amorphous InGaZnO4 (cooled at 270 K/ps), metal with a share of the trapped electrons at interstitial H (charge -1; with two electrons trapped on metals); HSE06 ΔSCF on r²SCAN geometries (remark: not checked against measurements; a learned potential made the glass; without the cell's charged background, about 0.2 eV higher per unit of positive charge; some sites include a lasting rearrangement of the glass; most sites are probably less stable than at charge +1); avg. ΔBE(Ga 2p) (8 Ga sites, vs. mean Ga BE of the defect-free film): -0.35 eV; minimum Ga 2p core-level binding-energy shift over 8 Ga sites (relative to the Ga mean in the defect-free film): -0.77 eV; highest Ga 2p core-level shift among 8 Ga sites, relative to the mean Ga 2p binding energy of the defect-free film: 0.05 eV